Q: What does HSE06 on r2SCAN geometries give for an In atom (bonded to 5 O and 1 H; to 6 O without the defect; 1.97 Å from the defect) at an O vacancy holding one H (charge +1; as H on metal; the missing O was bonded to 1 In and 2 Ga; nearest metals Ga at 1.9 Å, Ga at 2.1 Å, In at 2.3 Å, Zn at 2.8 Å and Zn at 3.1 Å) in amorphous InGaZnO4 (remark: such values missed their lab check, which had only other elements; a learned potential made the glass; includes a lasting rearrangement of the glass)?
A: The ¹¹⁵In quadrupolar coupling constant C_Q is -95 MHz.